LDA run on Li₆F₅Br (space group #10) (remark: doubtful) finished: hole effective mass (harmonic mean over directions) = 0.558 m0
PBEsol run on InAlBN3 (space group Cm) (remark: doubtful) finished: hole effective mass (harmonic mean over directions) = 0.547 m0